DFT results

When La6GeSb2 [#38] is calculated with r2SCAN+D3(BJ), the N(E) within ~0.2 eV of EF is 1.028 states/eV per atom.

We ran HSE on MnN (manganese mononitride) [#139] ((100) biaxial strain, ε = -2%) and found that its net magnetic moment μ is 0.00 Bohr magnetons per atom.

When Mo5Co [#12] is calculated with r²SCAN, the N(E) within ~0.2 eV of EF is 0.836 states/eV per atom.

We ran r2SCAN+rVV10 on CuWS2Se2 [P-3m1] and found that its ΔEf is -0.11 eV/atom.